Simulation summary

formula	symmetry	case	theory	remark	result
AlSiTe3	C2/m	+0.5% biaxial strain in the (001) plane	rVV10	-	average volume per atom 30.3 Å³ per atom
V5MoSi2	P-4m2	-	r2SCAN	doubtful: the average over energy may be far from the value at the Fermi level itself, and can even change the other way	density of electronic states g(E) within roughly 0.2 eV on either side of the Fermi level 1.172 states/eV per atom